Computed values

Compound & Case & Method & Remark & Adsorption energy penalty vs. the clean surface (positive = weaker binding) [eV] \\
\hline
C6H6 adsorbed on Mo(110) with an O precoverage of 11.4 nm⁻² & 1.75 nm² surface supercell & RPBE//rev-vdW-DF2 & the same calculation in rev-vdW-DF2 missed its lab check on clean surfaces; the layer has a lower arrangement that the search missed; the clean surface's cell may differ in width & 2.03 \\
H2 adsorbed on Ru(10-15) with an O precoverage of 11.8 nm⁻² & 1.35 nm² surface supercell & rev-vdW-DF2 & this method missed its lab check on clean surfaces; it may split as it lands; the search may have missed a lower arrangement of the layer & 0.26 \\
SiH3 adsorbed on Ir(111) precovered with 7.8 Si per nm² & 1.03 nm² cell & rev-vdW-DF2 & this method missed its lab check on clean surfaces; an adsorbed state may be short-lived & 0.37 \\